Calculated properties

HSE06@PBE run on 2H-Si0.5Ge0.5(11-20) surface, slab thickness 3.9 Å, H-passivated finished: calculated minimum direct band gap = 4.025 eV